Simulation summary

Within RPBE, the (-121) surface of MgAg7Zn4 (P-1) (remark: on (−121), next to Ag, Mg and Zn) is found to have a RPBE energy of O2 fragments coadsorbed on neighboring sites of -3.17 eV.
TcIr3(0001) (P6_3/mmc) was studied in RPBE (remark: on (0001), next to Ir and Tc), where its RPBE energy of O2 fragments coadsorbed on neighboring sites equals -3.68 eV.
The (100) surface of Pd2GaTe (P21/c) was studied in RPBE (remark: on (100), next to Ga and Pd), where its RPBE energy of O2 fragments coadsorbed on neighboring sites equals -0.01 eV.
Within RPBE, Ca2Pt7AlAs3(116) (I-4m2) (remark: on (116), next to As and Ca) is found to have a RPBE energy of O2 fragments coadsorbed on neighboring sites of -3.13 eV.
orthorhombic copper germanium selenide(010) (Imm2) was studied in RPBE (remark: on (010), next to Ge and Se), where its RPBE energy of O2 fragments coadsorbed on neighboring sites equals -0.64 eV.
Within RPBE, the (311) surface of Ag5Au5Zn2 (C2/m) (remark: on (311), next to Ag, Au and Zn) is found to have a RPBE energy of O2 fragments coadsorbed on neighboring sites of -1.84 eV.
Within RPBE, Pd4Ag3(017) (Immm) (remark: on (017), next to Ag and Pd) is found to have a RPBE energy of O2 fragments coadsorbed on neighboring sites of -1.04 eV.